Sb2(AsO4)(PO4) (Pm) was studied in DD-r2SCANH with spin-orbit coupling, where its calculated band gap equals 5.8 eV. In3SbTe3 (R3m) was studied in r2SCAN+rVV10, where its volume equals 35 Å³ per atom. defect chalcopyrite ZnGa2Te4 (I-4) (temperature: 300, bands: hse06, carriers: holes, doping: 19) was studied in derived from HSE06 and from r2SCAN's bands fitted to HSE06's (with spin-orbit coupling), where its calculated band gap with spin-orbit coupling equals 1.59 eV. Experimentally, it has a band gap of 1.35 eV (defect chalcopyrite, 298 K, structure assignment uncertain). V2O5 (vanadium(V) oxide) (C2/m) was studied in HSE06, where its calculated band gap equals 3.5 eV. When V2O5 (Pmmn) is measured, the band gap is 2.23 eV. Sn4SbSe3 (Pm-3m) was studied in r2SCAN, where its energy of formation equals -0.3 eV per atom. Within HSE06, CuCdGeSi2As5 (P1) is found to have a calculated band gap of 0.9 eV. Within r2SCAN, Y2Se2S (Cmcm) is found to have an electronic permittivity by r2SCAN of 7.39. GaAlO3 (R3m) (temperature: 300, carriers: electrons, doping: 19) was studied in r2SCAN, where its mobility of electrons at 300 K by AMSET along the second-best axis equals 208 cm²/(V s), its share of polar phonons in the pure crystal's scattering of electrons at 300 K equals 95 %, its rate at which polar phonons scatter electrons in the pure crystal at 300 K equals 26.4 per ps, its mobility with 10¹⁹ electrons per cm³ at 300 K by AMSET equals 139 cm²/(V s), its conductivity with 10¹⁹ electrons per cm³ at 300 K by AMSET equals 222 S/cm and its peak figure of merit with electrons at 300 K for an assumed lattice equals 0.10. Within r2SCAN, Li2Pd3Cu2 (P-3m1) is found to have a volume of 13 Å³ per atom. Within HSE06, BeGeN2 (Pmc2_1) is found to have a net moment of 0.0 μB per atom. Within r2SCAN, K4Au2O (I4/mmm) is found to have a density of 4.20 g/cm³ and an energy above competing phases of 29 meV/atom. LaBe2Al (R-3m) was studied in r2SCAN, where its density equals 4.14 g/cm³, its cohesive energy equals 3.89 eV/atom and its states at Fermi level equals 0.501 per eV per atom. Within r2SCAN, CdSbS3 (P-1) is found to have an electronic permittivity of 9.71. Ti3Re2Ni (P-3m1) was studied in r2SCAN, where its energy of formation equals -0.4 eV per atom. KSbO2 (Pbcm) was studied in r2SCAN+rVV10, where its volume equals 20 Å³ per atom. Within r2SCAN, of the electrons alone, at long wavelengths, GeBr2 (germanium dibromide) (P-3) is found to have a birefringence of 0.426 and a refractive index of 2.258.